First-principles data

- Y₂C (0001) [R3̄m] on HfO₂ (101) [P4₂/nmc]: r2SCAN+rVV10 closest atomic contact across the interface 2.37 Å, interface dipole Δ 1.64 eV
- La (111) [Fm3̄m] on ZrO₂ (110) [P2₁/c]: r2SCAN+rVV10 closest atomic contact across the interface 2.43 Å, interface dipole Δ 1.15 eV